Simulation summary

* orthorhombic CuAu3Ag3 (space group Imm2, orthorhombic): r²SCAN mean nearest-neighbour (NN) distance of gold for a coordination number of 12 2.874 Å
* tetragonal Zn3Mg2Se5 (space group I-4m2, tetragonal): GGA-PBEsol (remark: without LO-TO splitting) highest phonon wavenumber at q = 0 (without LO–TO splitting) 342 cm^-1
* monoclinic Pb2SrO2Cl2 (space group C2/m, monoclinic), neutral vacancy on the strontium sublattice, 28-atom supercell, referenced to the pure elements: r²SCAN (remark: doubtful: it includes the strain energy of another functional's geometry) E_f 8.2 eV
* chalcopyrite AISe (space group I-42d, tetragonal), chromium incorporated on the indium sublattice, 1/8 substitution: r2SCAN+rVV10 total spin moment ms of the cell 3 μ_B, maximum local spin moment 3.184 μ_B
* monoclinic W2Nb2S5Te3 (space group Cm, monoclinic), phosphorus incorporated on the sulfur sublattice (site 2 of 5), 1/10 substitution: DFT-LDA (remark: doubtful: the cells may differ in a second way, such as a distortion that only some of them made, so their differences needn't come from the stated change) density of states N(E) averaged over approximately EF ± 0.4 eV 0.487 states/eV per atom
* tetragonal Pt2Hf(100) surface (space group I4/mmm, tetragonal), film 8.6 angstroms in thickness: r²SCAN density of states N(E) averaged over approximately EF ± 0.2 eV 0.460 states/eV per atom
* tetragonal Cu2Pd (space group I4/mmm, tetragonal), neutral hydrogen interstitial, Pd-rich limit, 27-atom supercell: optPBE-vdW (remark: doubtful: it includes the strain energy of another functional's geometry) E_f 0.5 eV
* tetragonal Pd2Ti(001) surface (space group I4/mmm, tetragonal), film 17.2 angstroms in thickness: HISS calculated electronic band gap 0.0 eV
* monoclinic Ge3Si2 (space group C2/c, monoclinic): vdW-DF3-opt2 calculated widest DOS gap near the Fermi level EF 0.465 eV, calculated energy gap between occupied and unoccupied states 0.465 eV [measured: Si0.4Ge0.6 (alloy, amorphous): optical gap = 1.41 eV (film, hydrogenated alloy)]
* orthorhombic AuMgRbTe2 (space group Cmme, orthorhombic): r²SCAN (remark: doubtful) mh* (harmonic average over directions) 0.639 m₀
* HfAs (space group R3m), neutral As vacancy (site 2 of 2), 28-atom cell, Hf-rich: TM (remark: doubtful: it includes the strain energy of another functional's geometry) E_f 1.6 eV
* rhombohedral Sb4SSeTe4 (space group R3m, rhombohedral), neutral vacancy on the tellurium sublattice (site 3 of 4), supercell size: 40 atoms: DFT-LDA calculated energy gap between occupied and unoccupied states 0.000 eV